DFT results

| Crystal | Space group | System | Functional | Surface energy [J/m2] |
|---|---|---|---|---|
| Ca₂P | R3̄m | (112̄0) surface plane, 6.2 Å thick film | PET-MAD-S 1.6 (machine-learned potential) | 0.82 |